First-principles data

Q: What does harmonic transition-state theory on r²SCAN+rVV10//rev-vdW-DF2 give for the surface reaction CN(ads) → C(ads) + N(ads) on Rh(111) with 6.0 preadsorbed N atoms per nm² (1.01 nm² cell) (remark: the same calculation in rev-vdW-DF2 missed its lab check on clean surfaces' barriers; the layer has a lower arrangement that the search missed; the slab's lower magnetic state isn't used)?
A: The log10 of the forward rate constant in s⁻¹ (200 °C) is -12.7, the log10 of the forward rate constant in s⁻¹ (300 °C) is -8.4 and the log10 of the forward rate constant in s⁻¹ (400 °C) is -5.4.

Q: What does PBE0-D3(BJ) give for gaseous BH2Br?
A: The dipole moment is 0.52 D, the HOMO energy is -8.20 eV, the computed HOMO-LUMO gap is 6.20 eV, the zero-point energy is 54.0 kJ/mol, the standard entropy at 298 K is 246 J/(mol K) and the harmonic wavenumber of the strongest infrared band is 2619 cm-1.

Q: What does HSE06+D3(BJ) give for V_O near the a-HfO2/1L-WSe2 interface (4.2 Å into the amorphous HfO2 from interface 2, at a site bonded to 3 Hf) (remark: one site in one model; shallow levels aren't counted; a nearby site is lower; a lower state of another sort isn't counted; a lower structure may be missing)?
A: The stable charge with the Fermi level at the VBM of monolayer WSe2 is 2 e and the stable charge with the Fermi level at the CBM of monolayer WSe2 is 0.00 e.

Q: What does r²SCAN give for an interstitial O2 molecule in amorphous In-Ga-Zn oxide (In:Ga:Zn = 2:3:1) (Fermi level at the conduction band minimum, against O2 gas) (remark: a learned potential made the glass; not checked against measurements, and a related check on crystals missed; without dispersion)?
A: The standard deviation over sites beside voids of the formation energy (charge 0) is 0.31 eV, the standard deviation over sites beside voids of the formation energy (charge -1) is 0.30 eV and the standard deviation over sites beside voids of the formation energy (charge -2) is 0.25 eV.

Task: estimate the RPBE//r²SCAN+rVV10 result for the reaction In (adatom) + Al (top layer) → In (top layer) + Al (adatom) (an adatom's exchange into the top layer) on AlN(11-20) surface without adsorbates (1.07 nm² cell) (remark: not checked against measurements).
Answer: activation barrier (from an intermediate) 3.27 eV and reverse barrier (from an intermediate) 0.25 eV

Task: estimate the r²SCAN result for the P21/c monoclinic phase of ZrO2 with La dopants at 6.25% of cation sites and charge-neutralizing O vacancies at 1.56% of sites (clamped to the polar phase's (001) plane at +3% biaxial strain, in its own lowest orientation, one quasi-random Zr30La2O63 cell) (remark: not checked against measurements).
Answer: mean static permittivity (at fixed strain) 21.7, static permittivity normal to the film (at fixed strain, with its long axis in the film's plane and its twofold axis in the film's plane) 23.8, mean optical permittivity 4.79, lowest principal static permittivity (at fixed strain) 18.6, middle principal static permittivity (at fixed strain) 22.7 and highest principal static permittivity (at fixed strain) 23.8

Task: estimate the PBEsol ΔSCF on r²SCAN+rVV10 geometries result for an O atom (in C3H9HfO3; bonded to C and Hf; accepting an H bond from O; one of 3 alike) of the adsorbed product of the step O-H* + Hf(OMe)4 → O-Hf(OMe)3* + MeOH on hydroxylated α-Al2O3(0001) slab carrying 15.3 bridging OH groups per square nanometer of surface (coverage 0.73 per nm²) (remark: its lab check passed, but had no case like this; the product may have lower forms).
Answer: core-level O 1s binding energy (from the vacuum level of the adsorbate-free surface, calibrated to one measured line) 535.22 eV and core-level O 1s binding-energy shift (relative to the substrate's own line) 0.88 eV

Task: estimate the harmonic transition-state theory on r²SCAN+rVV10//rev-vdW-DF2 result for the reaction SiCl2F2* → SiCl2F* + F* on Ru/Si-terminated CsCl-type RuSi(110) (remark: the same calculation in rev-vdW-DF2 missed its lab check on barriers; DFT didn't follow the whole path).
Answer: log10 of the forward rate constant in s⁻¹ (200 °C) 2.2, log10 of the forward rate constant in s⁻¹ (300 °C) 3.9, log10 of the forward rate constant in s⁻¹ (400 °C) 5.1, log10 of the backward rate constant in s⁻¹ (300 °C, per site at unit coverages) -0.1 and log10 of the reaction probability per collision from the gas (300 °C) -8.8

Q: What does a collision-limit estimate on ωB97M(2)//PBE0-D3(BJ) give for the gas-phase reaction VCl3Br → VCl3 + Br (remark: not checked against measurements)?
A: The log10 of an upper bound on the high-pressure rate constant in s⁻¹ (200 °C) is -11.9, the log10 of an upper bound on the high-pressure rate constant in s⁻¹ (300 °C) is -7.0 and the log10 of an upper bound on the high-pressure rate constant in s⁻¹ (400 °C) is -3.5.

Task: estimate the LDA result for wurtzite Al0.75Sc0.25N with Zr on 12.5% of the cation sites and compensating vacancies on 4.17% of the cation sites (stress-free, one quasi-random Al28Sc12Zr6N48 cell, single domain) (remark: not checked against measurements).
Answer: elastic constant C11 279 GPa, elastic constant C12 166 GPa, elastic constant C13 132 GPa, elastic constant C33 179 GPa and elastic constant C44 108 GPa

Q: What does r²SCAN give for a regular Ga-O bond near the interface of amorphous Al2O3 on amorphous InGa3Zn2O8 (1.3 Å into the amorphous Al2O3 from interface 1, total charge 0, reaction: among the atoms of Ga-O + H2, a step that breaks H-H and forms O-H and Al-H) (remark: one path at one site in one model; not checked against measurements)?
A: The reaction energy (final less initial state) is 0.94 eV.

Q: What does RPBE on r²SCAN geometries give for shear displacement by [001] across the (110) plane in AlIr (space group Pm-3m) (remark: not checked against measurements; the true top may lie between two points)?
A: The unstable stacking fault energy (also relaxed sideways) is 663 mJ/m².

Q: What does HSE06 give for interstitial oxygen close to the interface of o-HfO2(100) with amorphous SiO2 (6.2 Å into the amorphous SiO2 from interface 2, bonded to 2 Si at charge 0, bonded to 2 Si at charge -2) (remark: one site in one model; the defect moves or rebonds away from this site; its depth differs with its charge; this method missed its lab check)?
A: The effective correlation energy U (charge -1) is -0.66 eV.

Task: estimate the harmonic transition-state theory on rev-vdW-DF2 result for the decomposition of adsorbed Al(CH3CH(CH2)CH3)3I to adsorbed Al(CH3CH(CH2)CH3)2I and adsorbed CH3CH(CH2)CH3 on Al3Ta(110) with Al termination (remark: this method missed its lab check on barriers; only an estimate, as no saddle converged).
Answer: log10 of the forward rate constant in s⁻¹ (200 °C) 5.9, log10 of the forward rate constant in s⁻¹ (300 °C) 7.0, log10 of the forward rate constant in s⁻¹ (400 °C) 7.7 and log10 of the backward rate constant in s⁻¹ (300 °C, per site at unit coverages) 3.6

Q: What does PBEsol on HSE06 geometries give for the V_Zr defect in monoclinic zirconia (charge -3, spin 1/2, about C1 symmetry, nucleus: Zr with 7 O at 2.07 to 2.25 Å, 3.2 Å from the atom with the most spin) (remark: this charge is never the stable one)?
A: The quadrupole coupling eQVzz/h of ⁹¹Zr is -19.8 MHz and the net spin on the atom (in its Voronoi cell) is -0.002 electrons.

Task: estimate the transition-state theory on r²SCAN+rVV10 result for the reaction O-H* + CoCp(CO)2 → O-Co(CO)2* + CpH (CoCp(CO)2 = dicarbonyl(cyclopentadienyl)cobalt) at a full inhibitor layer of bis(dimethylamino)dimethylsilane (bound by SiMe2(NMe2)2 + H* → SiC4H12N* + C2H7N; 0.7 per nm²) on methylated amorphous SiO2 (a model of SiOCH), with 2.8 Si-CH3 and 1.4 OH per nm² (1.45 nm² cell, gas at 10 Pa) (remark: not checked against measurements; one patch of a glass that a learned potential made; the slab may have a lower form; with estimated vibrations).
Answer: log10 of the prefactor of the reaction from the adsorbed state in s⁻¹ (250 °C) 12.3 and log10 of the rate constant of the reaction from the adsorbed state in s⁻¹ (250 °C) -7.2

Task: estimate the HSE06-D3(BJ) on r²SCAN+rVV10 geometries result for one neon atom on defect-free free-standing hexagonal bilayer SiO2 (remark: r2SCAN+rVV10 missed its lab check on the few such cases measured).
Answer: adsorption energy (in its physisorption well, negative if bound) -0.036 eV and energy relative to the free gas (in its well within the opening) -0.026 eV

Q: What does r²SCAN+rVV10 give for the reaction Ga* + F* + Hhfac(g) → Ga(hfac)* + HF(g) at a top Ga atom (originally bonded to 6 F) on GaF3 (01-12) facet at its site of sixfold coordination (2.01 nm² cell) (remark: not checked against measurements)?
A: The reaction energy of the ligand's uptake is -1.08 eV.

Q: What does ωB97M-V//ωB97X-D3(BJ) give for the gas-phase silylation TiF4 + Si2H6 → Ti(SiH3)F3 + SiH3F (remark: not checked against measurements)?
A: The activation enthalpy at 298 K (from separated reactants, singlet path) is 153.4 kJ/mol.

Q: What does r²SCAN on r²SCAN+rVV10 geometries give for a C atom (bonded to 3 H and C) of gaseous propene (isolated molecule)?
A: The Bader charge of C (ground state) is 0.07 e and the Bader charge of C (with the core hole, counting its charge) is -1.12 e.

Task: estimate the r²SCAN+rVV10 result for SiMe4 adsorbed on Si(100)-(2×1), with one OH and one H on each dimer, and every OH on the same side of the row (coverage 0.85 per nm², intact).
Answer: deformation energy of the surface 0.03 eV, deformation energy of the adsorbate 0.01 eV, interaction energy of the deformed adsorbate and surface -0.43 eV and nonlocal dispersion term of the adsorption energy -0.25 eV

Task: estimate the transition-state theory on rev-vdW-DF2//r²SCAN+rVV10 (no better than guessing on published processes) result for the initial uptake of HfCl4 after the inhibitor (dimethylamino)trimethylsilane (100 Pa; a layer with a one-molecule gap in each cell wherever it stays, which leaves bare Al2O3 with none) on bare Cu(111) versus bare amorphous Al2O3 (precursor at 10 Pa) (remark: this method missed its lab check on sticking probabilities; first steps on ideal surfaces, not a film's selectivity; one patch of a glass that a learned potential made; the limits are for a further step that takes 1 s or no time; this approach missed its lab check on selectivity; uptake on bare Al2O3 may be too high).
Answer: lower limit of log10 of the uptake rate on Cu(111) over that on bare Al2O3 (150 °C) -8.8, lower limit of log10 of the uptake rate on Cu(111) over that on bare Al2O3 (250 °C) -10.2, lower limit of log10 of the uptake rate on Cu(111) over that on bare Al2O3 (350 °C) -11.1, upper limit of log10 of the uptake rate on Cu(111) over that on bare Al2O3 (150 °C) 0.0, upper limit of log10 of the uptake rate on Cu(111) over that on bare Al2O3 (250 °C) 0.0 and upper limit of log10 of the uptake rate on Cu(111) over that on bare Al2O3 (350 °C) -0.1

Q: What does HSE06 give for a Mo vacancy in a stack of amorphous Al2O3 between Mo(110) electrodes (in the electrode's outer plane at interface 1, at a site bonded to 3 Al + 10 Mo, 8.9×10¹³ per cm²) (remark: one site in one model; the defect moves or rebonds away from this site; includes a wider rearrangement of the stack; a hybrid's energy for a metal is a doubtful reference; not checked against measurements)?
A: The formation energy at the electrode's Fermi level (against bcc Mo) is 1.20 eV.

Task: estimate the r²SCAN+rVV10 result for surface-hydroxylated bixbyite Y2O3(111) (3.1 × 10¹⁴ bridging OH/cm²) after HF uptake of 1.0 × 10¹⁴ cm⁻² (1.94 nm² cell).
Answer: highest occupied level of the slab's upper half (relative to vacuum) -5.23 eV and lowest unoccupied level of the slab's upper half (relative to vacuum) -1.17 eV

Q: What does r²SCAN+rVV10//rev-vdW-DF2 give for CH2C(O)CHC(CH2)O(a) → CH2C(O)CHCO(a) + CH2(a) on the nickel (111) surface (remark: the same calculation in rev-vdW-DF2 missed its lab check)?
A: The activation barrier from the adsorbed reactant is 1.06 eV.

Task: estimate the ωB97M-V//ωB97X-D3(BJ) result for the gas-phase dissociation TiCl3(SMe)⁺ → TiCl3 + SMe⁺ (remark: not checked against measurements; unsure, as CCSD(T) disagrees).
Answer: dissociation energy at 0 K 2.39 eV

Q: What does LAK ΔSCF on r²SCAN geometries give for an In atom (with a share of the trapped electrons; neighbours O at 2.04, 2.18, 2.23, 2.34 and 2.59 Å; nearest metal Zn at 2.65 Å; 2.31 Å from the defect) at an O vacancy (charge 0; the missing O was bonded to 1 In, 1 Ga and 2 Zn; nearest metals Zn at 1.4 Å, Zn at 1.7 Å, In at 2.3 Å, Ga at 2.7 Å and Ga at 3.1 Å) in a-InGaZnO4 obtained at a quenching rate of 3 K ps⁻¹ (remark: not checked against measurements; a learned potential made the glass; includes a lasting rearrangement of the glass)?
A: The core-level In 3d binding-energy shift (relative to its element's mean in the defect-free film) is -0.60 eV.

Q: What does transition-state theory on rev-vdW-DF2//r²SCAN+rVV10 give for the reaction EtOH → C2H5O* + H* (by C-H scission; EtOH = ethanol) on clean (110) facet of W (1.13 nm² cell, gas at 10 Pa) (remark: this method missed its lab check on sticking probabilities; assumes that the H is carried off; with estimated vibrations)?
A: The log10 of the net rate per site in s⁻¹, ignoring competing reactions (150 °C) is 4.4, the log10 of the net rate per site in s⁻¹, ignoring competing reactions (250 °C) is 3.9, the log10 of the net rate per site in s⁻¹, ignoring competing reactions (350 °C) is 3.4 and the log10 of the net rate per site in s⁻¹, ignoring competing reactions (450 °C) is 3.1.

Task: estimate the r²SCAN+rVV10 result for adsorbed AlCl3 on β-Si3N4(0001) with surface densities of 6.0 nm⁻² OH and 6.0 nm⁻² NH (coverage 0.67 per nm², intact) (remark: the surface is metastable, as it has a lower form; a bond of the surface opens).
Answer: shortest bond from adsorbate Al to surface O 1.75 Å, shortest hydrogen bond (O-H···Cl, from the surface's H to the acceptor) 2.28 Å and largest change in Al-Cl bond length on adsorption 0.110 Å

Task: estimate the RPBE + harmonic transition-state theory on rescaled r²SCAN geometries and vibrations result for oxygen diffusing interstitially in NiAl (nickel monoaluminide) (space group Pm-3m) (under 1 bar of O2, as if the solution stayed dilute and no compound formed) (remark: not checked against measurements; rough, as the barrier is comparable to kT).
Answer: log10 of the permeability in atoms/(m s) (800 °C) 18.3

Q: What does r²SCAN give for an O vacancy holding one H in amorphous In-Ga-Zn oxide (In:Ga:Zn = 1:2:1) (charge -1, with H bonded to Zn at 1.78 Å, In at 1.85 Å, and 2.27 Å from the nearest O) (remark: a learned potential made the glass; this method's wavenumbers just missed their lab check)?
A: The highest harmonic wavenumber of H is 1529 cm-1 and the Bader charge of H is -0.45 e.

Q: What does scalar-relativistic MP2 give for a two-atom system of uncharged Cu and La in free space (lowest electronic state found, classical scattering by the repulsive part of the potential, by centre-of-mass energy) (remark: not checked against measurements; less sure, as one determinant describes the pair poorly)?
A: The momentum-transfer cross section (at 100 eV) is 4.28 Å², the momentum-transfer cross section (at 300 eV) is 2.77 Å², the momentum-transfer cross section (at 1000 eV) is 1.59 Å² and the momentum-transfer cross section (at 3000 eV) is 0.847 Å².